First-principles data

At the PBEsol+SOC level, hexagonal U3O8 (started as P-62m) (remark: doubtful) shows a net magnetic moment μ of 0.11 μB per atom. According to rev-vdW-DF2+U, FeMoSe4Cl in P4/nmm has a net magnetic moment μ of 0.09 μB per atom. At the HSE12s level, MnInAl2 in I4/mmm shows a net magnetic moment μ of 1.03 μB per atom. According to DFT-PBEsol, Fe7InCN in P42/mmc has a net magnetic moment μ of 1.04 μB per atom.